Simulation summary

## BaZnBiSb (C2/m), neutral Sb-on-Bi antisite, 32-atom cell, from the pure elements
r²SCAN+D3(BJ) results
formation energy: -0.11 eV

## BaAg3Sb2 (#12)
r²SCAN+SOC results
density of states within about 0.4 eV of the Fermi level: 0.221 states/eV per atom

## Ge8S3SeTe4 (#1), boron dopant on a germanium site (site 2 of 8), 1 in 16
DFT-PBEsol results
remark: doubtful: the moment doesn't fit the electron count, so bands are partly filled on this k-mesh
net spin moment of the cell: 0.889 μB
largest spin moment on one atom: 0.288 μB

## Mo3Pd13 (Amm2), Cu substituting for Pd (site 1 of 7), 1 in 26
DFT-PBEsol results
substitution energy: 0.27 eV

## WMoCr (#129)
DFT-PBEsol results
remark: without LO-TO splitting
highest zone-center phonon: 308 cm-1

## Ca2AgCu2 (C2/c), (100) surface, 14.2 Å film
DFT-r2SCAN results
surface energy: 0.81 J/m2

## Hf4Ti3N7 (#160)
vdW-DF2 results
density of states within about 0.4 eV of the Fermi level: 0.377 states/eV per atom

## Ca5Mg4Y (#123)
mBEEF results
density of states within about 0.4 eV of the Fermi level: 0.983 states/eV per atom